* HfO6SnSr2 in P4/mbm: PBE0 computed E_gap 5.43 eV
* rock-salt KCl in Fm-3m: GW (G₀W₀@PBE) computed E_gap 8.12 eV; vs measured: band gap = 8.5 eV (NaCl structure, approximate value)
* BeS2 in Cccm, +3% biaxial strain in the (001) plane: SCAN computed E_gap 1.41 eV
* Al2LaLuO6 in I-42m, at 6 GPa: HSE06@PBE computed E_gap 5.65 eV